compound  symmetry  case  functional  remark  result
CsNaGe2H6  #6  -  DFT-LDA  -  calculated band gap 2.18 eV
In3Al2P2As3  #160  ε_biax = -1% in the (0001) plane  HSE  without LO-TO splitting  highest Γ-point phonon frequency 441 cm-1
Ag2ZnSn intermetallic  #119  -  r2SCAN+D3(BJ)  doubtful: it includes the strain energy of another functional's geometry  E_f 0.10 eV per atom
LiCdSBr  P3m1  -  r²SCAN  doubtful  hole effective mass (harmonic mean over directions) 0.480 mₑ